DFT results

GGA-PBE gives HfS₆SnZr (P3m1) an electron effective mass of 0.54 m_e.
r2SCAN meta-GGA gives CaSO4 (F-43m) (+2% uniaxial strain along [111]) an electron effective mass of 0.71 m_e.
vdW-DF-cx predicts that BClN₂Ti (I4̄m2) has an electron effective mass of 1.58 m_e.
PBE+D3 predicts that F₃Lu (P3̄c1) (uniaxially strained by +2.4% along [0001]) has an electron effective mass of 0.49 m_e.
GGA-PBE predicts that type-VIII clathrate Si has an electron effective mass of 0.65 m_e. When Si (phase not stated) is measured, the electron mass is 0.19 m_e (lowest value of the anisotropic mass).
DFT-LDA predicts that Sc₂SeTe₂ (R3m) has an electron effective mass of 0.46 m_e.
GGA-PBEsol predicts that Ga4AlBN6 (Cm) has an electron effective mass of 0.26 m_e.
r2SCAN+rVV10 predicts that YAlN2 (R-3m) has an electron effective mass of 0.33 m_e.